DFT results

When Cs3AuTe2 [R-3c] is calculated with r2SCAN, the volume is 52.7 A^3/atom.